DFT results

Formula, Symmetry, Case, Functional, Work function [eV]
MgHf2Ni2(100), P4/mbm, 3.6-Å-thick slab, vdW-DF-cx, 3.70
SrRhGa3(100), I4mm, 6.5-Å-thick slab, WC, 3.62